Within r2SCAN, polar orthorhombic (Pca21) HfO2 with La on 6.25% of the cation sites and F on 3.12% of the anion sites (stress-free, one quasi-random Hf30La2O62F2 cell, uniform polarization reversal through the tetragonal structure) (remark: the same calculation in r2SCAN+rVV10 missed its lab check; the tetragonal structure is distorted; real films switch at far lower fields) is found to have an intrinsic coercive field from the path's steepest slope (forward) of 15.7 MV/cm and an intrinsic coercive field from the path's steepest slope (backward) of 13.5 MV/cm.
cerium-doped tetragonal-phase HfO$_2$ (P42/nmc), doping level 6.25% of cation sites (film constrained in plane to the (001) net of the polar phase, biaxially strained by -3%, own lowest-energy orientation, alloy modeled by one Hf$_{30}$Ce$_2$O$_{64}$ SQS) was studied in PBEsol (remark: the same calculation in r2SCAN+rVV10 missed its lab check; functionals disagree widely), where its mean static permittivity (at fixed strain) equals 52.8, its static permittivity normal to the film (at fixed strain, with its fourfold axis along the film's normal) equals 18.9, its lowest principal static permittivity (at fixed strain) equals 18.9, its middle principal static permittivity (at fixed strain) equals 57.9 and its highest principal static permittivity (at fixed strain) equals 81.5.
Within rev-vdW-DF2, Sc substituting for one Si atom in the outermost atomic layer of Si-terminated CoSi$_2$(111) (remark: this method missed its lab check on pure metals; the thin clean slab is slightly more stable with its upper planes slid) is found to have a substitution energy (Sc taken from solid Sc, Si returned to solid Si) of -0.47 eV and a segregation energy (from the like site 6.1 Å deep, negative if this site is favored) of -0.74 eV.
Within transition-state theory on HSE06-D3(BJ)//r²SCAN+rVV10, the reaction NH2* + H* → NH3(g) (recombinative desorption) at two neighbouring top atoms (Ga-NH2 and Ga-H) on otherwise hydrogen-terminated GaN(0001) surface with one substitutional silicon atom on the nearest same-sublattice top-layer site not bonded to the reaction site (3/4 ML H, 1.05 nm² supercell) (remark: r2SCAN+rVV10 missed its lab check on barriers; a higher saddle may lie on the way; the products lie above the transition state; the surface rearranged as it relaxed) is found to have a log10 of the rate constant of crossing the barrier in s⁻¹ (700 °C) of 4.5, a log10 of the rate constant of crossing the barrier in s⁻¹ (900 °C) of 6.2 and a log10 of the rate constant of crossing the barrier in s⁻¹ (1100 °C) of 7.3.
Within r2SCAN, an O atom (bonded to 4 In; 3.34 Å from the defect) at interstitial H (charge -1; as H on metal; nearest metals Zn at 1.6 Å, In at 2.1 Å, Ga at 2.7 Å, In at 2.8 Å and In at 3.3 Å) in amorphous In-Ga-Zn oxide (In:Ga:Zn = 2:2:1) (remark: not checked against measurements; a learned potential made the glass; usually not the lowest form at this charge; includes a lasting rearrangement of the glass; without the cell's charged background, about 0.2 eV higher per unit of positive charge; with the core hole its sign may differ) is found to have an initial-state O 1s binding-energy shift (relative to its element's mean in the defect-free film) of 0.14 eV and an initial-state O 1s binding-energy shift (relative to the same atom without the defect) of -0.10 eV.
Within rev-vdW-DF2, an atom of iodine bound to the Si termination of TiSi(210) (axes chosen so that b < c < a) is found to have a zero-point energy change on adsorption of 0.01 eV, a net Bader charge on the adsorbate of -0.48 e, a work function change on adsorption (one adsorbate per 0.97 nm²) of 0.13 eV and a highest harmonic wavenumber of the adsorbate of 106 cm-1.
the gas-phase ion-pair formation e⁻ + AuMe2(PMe3) → AuMe(PMe3)⁺ + CH3⁻ + e⁻ was studied in r²SCAN-D4//ωB97X-D3(BJ) (remark: not checked against measurements), where its thermochemical threshold energy at 0 K equals 7.95 eV.
Within r2SCAN, hcp Ru (11$\bar{2}$3)[1$\bar{1}$00] symmetric tilt grain boundary containing Mo (solute on the most highly compressed Ru site, 0.83 nm² of boundary per solute atom) (remark: this method missed its lab check) is found to have a segregation energy from a substitutional site in bulk Ru (negative if bound) of -0.04 eV.
TaN in P-6m2 (WC-type structure, in shear on (10-11) along [-12-10], other stresses relaxed) was studied in r2SCAN, where its shear modulus (at small strain) equals 239 GPa.
A defect pair of substitutional germanium and substitutional zinc in Si (charge 0, spin 1, about Cs symmetry, nucleus: Ge with 3 Si at 2.37 to 2.40 Å and 1 Zn at 2.50 Å, part of the defect and with the most spin) was studied in r²SCAN on HSE06 geometries (remark: the ground state is unsure; the isotropic part lacks core polarization), where its isotropic ⁷³Ge hyperfine coupling a equals -15.5 MHz and its axial ⁷³Ge hyperfine coupling b (A∥ = a + 2b) equals -6.45 MHz.
wurtzite-type AlN with lutetium substituted on 8.33% of the cation sites ((0001)-oriented film at +3% biaxial strain, single Al$_{44}$Lu$_4$N$_{48}$ special quasirandom structure) was studied in r²SCAN+rVV10, where its density equals 3.952 g/cm³, its effective polar phonon frequency (perpendicular to c) equals 603 cm-1 and its effective polar phonon frequency (along c) equals 541 cm-1.
IrO$_2$ in P4$_2$/mnm, tetragonal (rutile-type structure, in tension along [100], other stresses relaxed) was studied in r2SCAN (remark: run without spin, though a magnetic state lies lower at the highest stress), where its transverse strain (perpendicular to the load and to [010], at 1% tensile strain) equals -0.1 %, its transverse strain (perpendicular to the load and to [010], at 2.5% tensile strain) equals -0.2 %, its transverse strain (perpendicular to the load and to [010], at 5% tensile strain) equals -0.3 %, its transverse strain (perpendicular to the load and to [010], at 7.5% tensile strain) equals -0.5 %, its transverse strain (perpendicular to the load and to [010], at 10% tensile strain) equals -0.7 % and its transverse strain (perpendicular to the load and to [010], at 12.5% tensile strain) equals -0.9 %.
Within r²SCAN-D4//PBE0-D3(BJ), the gas-phase reaction CuCp + H2O → Cu(OH) + CpH (remark: not checked against measurements) is found to have a reaction enthalpy at 298 K of 59.2 kJ/mol.
Potassium on the gallium site in β-Ga$_2$O$_3$ in C2/m, monoclinic (charge-state-specific ground-state geometry) was studied in r2SCAN (remark: not checked against measurements), where its relaxation volume (charge -2, Fermi level at the valence band top) equals 18.3 Å³, its relaxation volume (charge -2, Fermi level at the conduction band bottom) equals 3.8 Å³, its slope of the formation energy with tensile biaxial strain in the (001) plane (charge -2, Fermi level at the valence band top) equals -329 meV/% and its slope of the formation energy with tensile strain under uniaxial stress along [100] (charge -2, Fermi level at the valence band top) equals -64 meV/%.
Isopropanol adsorbed on amorphous Al$_2$O$_3$ with 7.2 OH/nm² (1.11 nm² supercell) was studied in transition-state theory on r²SCAN+rVV10 (remark: not checked against measurements; one patch of a glass that a learned potential made; the slab has a lower form), where its Arrhenius activation energy of molecular desorption (250 °C) equals 1.11 eV, its log10 of the prefactor of molecular desorption in s⁻¹ (250 °C) equals 17.2, its log10 of the rate constant of molecular desorption in s⁻¹ (150 °C) equals 3.9, its log10 of the rate constant of molecular desorption in s⁻¹ (250 °C) equals 6.5, its log10 of the rate constant of molecular desorption in s⁻¹ (350 °C) equals 8.2 and its log10 of the rate constant of molecular desorption in s⁻¹ (450 °C) equals 9.4.
Within r²SCAN with HSE06 band edges, copper in an interstitial position in rhombohedral TiBaO$_3$ (remark: a further charge may be stable; a lower state may be missing) is found to have a highest stable charge of 3 e and a lowest stable charge of 0.00 e.